Simulation summary

α-cristobalite SiO2(101) with a single-silanol surface concentration of 4.9 × 10¹⁴ cm⁻², reaction O-Si(OEt)3* + NH2 → O-Si(OEt)2(OCHMe)* + NH3 (hydrogen abstraction by a radical; following O-H* + Si(OEt)4 → O-Si(OEt)3* + EtOH; the grafted Si is bonded to one O of the surface), 1.63 nm² cell by HSE06-D3(BJ)//r2SCAN+rVV10 with a CCSD(T) cluster correction (remark: not checked against measurements) -> E(separated products) − E(separated reactants) -0.38 eV, relative energy of the adsorbed product state before desorption (separated reactants = 0) -0.62 eV, desorption energy of the gas-phase product 0.24 eV
vitreous ZnSnO3, reaction Zn-O + HCl → Zn-Cl + H-O of one molecule with one Zn-O bond, at one 2.1 Å bond picked as typical, with the attacked Zn bonded to 6 O, and the leaving O to 3 Zn and 1 Sn at angles of 89°, 107° and 148° to the bond by PBE0-D3(BJ) on r2SCAN+rVV10 geometries (remark: the same calculation in r2SCAN+rVV10 missed its lab check on reaction energies; a learned potential made the glass; other bonds change too; the search is unsure in glasses with a metal; the molecule falls apart with no barrier; the energy may include a settling of the glass) -> reaction energy relative to the gas-phase molecule and the pristine glass (negative = exothermic) 0.62 eV
CH3CH2I(ads) → CH3CHI(ads) + H(ads) on Rh(111) at a F precoverage of 9.9 nm⁻², 1.01 nm² cell by r2SCAN+rVV10//rev-vdW-DF2 (remark: not checked against measurements; an adsorbed state may be short-lived; the slab's lower magnetic state isn't used) -> energy of reaction with all species adsorbed separately 0.25 eV
reaction Al(Me-amd)(CH3)* → Al(CH3)* + Me-amd* on Al/Cu-terminated η2-CuAl(001) (axes b < c < a), Me-amd: N,N'-dimethylacetamidinate by RPBE//rev-vdW-DF2 (remark: this method puts whole depositions too far uphill) -> energy of reaction with all species adsorbed separately 0.01 eV
(100)-oriented LiF surface, ligand transfer F* + CH3COOH → CH3COO* + HF, which hands CH3COO to a top Li atom (originally bonded to 5 F), 1.18 nm² cell by rev-vdW-DF2//r2SCAN+rVV10 (remark: not checked against measurements; the ligand ends on another atom) -> E_rxn, isolated reactants to isolated products 0.62 eV
otherwise clean (10-10)-oriented InN surface, reaction In(CH3)2* + H* → InCH3* + CH4(g) (elimination from an adsorbed fragment; the group's CH3 leaves with the other site's H) at two bonded surface atoms (In-H and N-In(CH3)2), 1.61 nm² cell by RPBE//r2SCAN+rVV10 (remark: not checked against measurements; the initial surface has a lower form; the surface rearranged as it relaxed) -> reaction energy to the separated products -0.61 eV, reaction energy with products still adsorbed -0.49 eV
H atom transfer from adsorbed C2H5 to the Al-terminated NiAl(100) surface, leaving C2H4* by rev-vdW-DF2 (remark: not checked against measurements) -> energy of reaction with all species adsorbed separately -0.39 eV
P-doped silica glass (PSG, atomic P/Si = 1/8, Si32P4O74 supercell), reaction P=O + H2 → P(H)-OH of one molecule with one P=O bond, lowest found in a search over such bonds by PBE0-D3(BJ) on r2SCAN+rVV10 geometries (remark: the same calculation in r2SCAN+rVV10 missed its lab check on reaction energies; the glass is a bond-switching model) -> reaction energy relative to the gas-phase molecule and the pristine glass (negative = exothermic) 0.41 eV
the reaction SiH3Br* → SiH3* + Br* on Si/Ti-terminated C54-TiSi2(131) (axes a < b < c) by RPBE//rev-vdW-DF2 (remark: not checked against measurements) -> energy of reaction with all species adsorbed separately -1.18 eV
amorphous HfO2 (6.7 F nm⁻²), etch step *HfF5 + *O + HF(g) + H2O(g) → *HfF5-F + *O-H + H2O(g) (HF splitting its H-F bond over HfF5 and O, with H2O as the proton's relay), at a site where one Hf atom starts bonded to F at 1.89, F at 2.06, F at 2.09, F at 2.15, F at 2.16, O at 1.96 Å, 1.19 nm² cell by ωB97M-V//r2SCAN+rVV10 (remark: not checked against measurements; an adsorbed atom ends beneath the surface; one patch of a glass that a learned potential made; one site of one small amorphous model; the surface is metastable, as it has a lower form) -> overall reaction energy at the most favorable site found, separated reactants to separated products -0.88 eV
(0001)-oriented LaF3 surface, ligand transfer F* + MoO2Cl2 → Cl* + MoO2FCl, which hands Cl to a top La atom (originally bonded to 9 F), 1.33 nm² cell by ωB97M-V//r2SCAN+rVV10 (remark: not checked against measurements; other bonds change too) -> energy change from the most tightly bound state found to the separated products 1.45 eV
bond scission of adsorbed CH3CHCH2 that gives CH3CHCH* and H* on iridium (100) by r2SCAN+rVV10//rev-vdW-DF2 (remark: not checked against measurements) -> energy of reaction with all species adsorbed separately -0.47 eV
vitreous SnO2, reaction Sn-O + HBr → Sn-Br + H-O of one molecule with one Sn-O bond, at one 1.98 Å bond picked for a low product, with the attacked Sn bonded to 6 O, and the leaving O to 2 Sn at an angle of 125° to the bond by r2SCAN on r2SCAN+rVV10 geometries (remark: the same calculation in r2SCAN+rVV10 missed its lab check on reaction energies; a learned potential made the glass; other bonds change too; the search is unsure in glasses with a metal; the molecule falls apart with no barrier; includes a lasting rearrangement of the glass) -> reaction energy relative to the gas-phase molecule and the pristine glass (negative = exothermic) 0.43 eV
the reaction CH3OH* → CH3O* + H* on Ru(10-15) precovered with 2.4 Me-amd per nm², 1.69 nm² cell, Me-amd: N,N'-dimethylacetamidinate by optB88-vdW//rev-vdW-DF2 (remark: not checked against measurements) -> energy of reaction with all species adsorbed separately -0.36 eV
Al(CH3)F* → Al(CH3)* + F* on Al/Ru-terminated RuAl(110) by optB88-vdW//rev-vdW-DF2 (remark: this method puts whole depositions too far uphill) -> energy of reaction with all species adsorbed separately 0.44 eV
(0001) surface of GaN with an F : top-Ga ratio of 3 : 4, ligand transfer F* + SiCl2(CH3)2 → Cl* + SiFCl(CH3)2, which hands Cl to a top Ga atom (originally bonded to 3 N and 3 F), 1.40 nm² cell by rev-vdW-DF2//r2SCAN+rVV10 (remark: not checked against measurements; the polar slab has an unscreened field) -> net reaction energy including product desorption, relative to the separated reactants, for the lowest-energy surface form found -0.89 eV
dimerized Si0.5Ge0.5(100)-(2×1) with all dimer atoms singly capped by hydrogen, etch step (*Ge)(*Si)SiH2 → the surface without it + SiH2(g) (SiH2 leaving; once the site has reacted with 1 H2), at the Si that starts bonded to H at 1.49, H at 1.49, Si at 2.35 and Ge at 2.39 Å, whose 2.39 Å bond breaks, whose 2.35 Å bond breaks, 1.22 nm² cell by HSE06-D3(BJ)//r2SCAN+rVV10 (remark: r2SCAN+rVV10 missed its lab check on desorption; one random arrangement of the alloy) -> reaction energy to separated products 4.92 eV
formation of cyclo[C(CHO)CHCHCHCH]* and H* from cyclo[C(CH2O)CHCHCHCH]* on the Pt(111) facet by optB88-vdW//rev-vdW-DF2 (remark: not checked against measurements) -> energy of reaction with all species adsorbed separately -0.38 eV
vitreous GeS2, reaction Ge-S + H2 → Ge-H + H-S of one molecule with one Ge-S bond, at one 2.26 Å bond picked as typical, with the attacked Ge bonded to 4 S, and the leaving S to 2 Ge at an angle of 83° to the bond by r2SCAN+rVV10 (remark: this method missed its lab check on reaction energies; a learned potential made the glass) -> reaction energy relative to the gas-phase molecule and the pristine glass (negative = exothermic) 0.43 eV
reaction AlH(CH3)2* → AlH(CH3)* + CH3* on Al/Ir-terminated IrAl(110) precovered with 7.8 CH3 per nm², 1.02 nm² cell by rev-vdW-DF2 (remark: this method puts whole depositions too far uphill; an adsorbed state may be short-lived; the surface itself rearranges; the layer rearranges into a higher form than its reference, and a lower one may exist) -> energy of reaction with all species adsorbed separately 0.34 eV
HCHO(ads) → HCO(ads) + H(ads) on Mo(110) at a Br precoverage of 6.2 nm⁻², 1.12 nm² cell by RPBE//rev-vdW-DF2 (remark: not checked against measurements) -> energy of reaction with all species adsorbed separately -0.58 eV
elementary step Mo(CH3NCH2)* → CH3NCH2* + Mo* on an Si-terminated Mo3Si(110) slab carrying 17.7 preadsorbed Si per nm², 1.35 nm² cell by optB88-vdW//rev-vdW-DF2 (remark: this method puts whole depositions too far uphill; the surface itself rearranges; an adsorbed state may be short-lived; the search may have missed a lower arrangement of the layer) -> energy of reaction with all species adsorbed separately 0.15 eV
reaction Ni(tmeda)(C2H5)Cl* → Ni(tmeda)Cl* + C2H5* on Al-terminated Ni2Al3(10-11), tmeda: tetramethylethylenediamine by r2SCAN+rVV10//rev-vdW-DF2 (remark: this method puts whole depositions too far uphill; a bond is so stretched that an adsorbate may be little more than its pieces; a pose with a barely broken bond is lower) -> energy of reaction with all species adsorbed separately -1.76 eV
Si40C44H60 model of a-SiC:H at 42 at% H, reaction Si-H + HBr → Si-Br + H2 of one molecule with one Si-H bond, mean over 3 typical bonds by PBE0-D3(BJ) on r2SCAN+rVV10 geometries (remark: the same calculation in r2SCAN+rVV10 missed its lab check on reaction energies; the glass is a bond-switching model; at some sites it includes a lasting rearrangement of the glass) -> E_products − E_reactants (free molecule and empty glass as reactants, byproduct removed to the gas phase) -0.25 eV